| Compound | Space group | Case | Theory | Remark | Static dielectric constant κ | experiment |
|---|---|---|---|---|---|---|
| PNS | I212121 | - | LDA | - | 9.0 | - |
| La2LiS8Y3 | P1, no. 1 | - | GGA-PBEsol | - | 25.2 | - |
| ordered Rb0.25K0.75NaS | I4mm, no. 107 | - | r²SCAN | - | 8.1 | - |
| MgCdSSe | P3m1 | +1% biaxial strain in the (0001) plane | GGA-PBEsol | doubtful | 8.6 | - |
| ClCs | P63/mmc, no. 194 | - | r²SCAN+D4 | - | 5.4 | ClCs (phase not stated): static permittivity = 7.2 (single crystal, low frequency) |
| CdBe3SeTe3 | Amm2 | - | GGA-PBEsol | - | 9.4 | - |
| CsF3K2 | P-3m1, no. 164 | - | GGA-PBEsol | - | 7.4 | - |
| In3GaAl2P2As4 | P1 | - | r²SCAN | doubtful | 12.4 | - |
| ordered ZnS0.4Se0.6 | Imm2, no. 44 | under uniaxial strain of +1.2% in the [010] direction | r²SCAN | - | 9.2 | - |
| BiAsO4 | I41/a | -1.5% biaxial strain in the (110) plane, other dimensions held | GGA-PBEsol | - | 25.5 | - |
| AlCNSi | P3m1, no. 156 | -1.2% (0001) biaxial strain | LDA | - | 9.7 | - |
| PbFCl-type FLaSe | - | - | GGA-PBEsol | doubtful | 17.8 | - |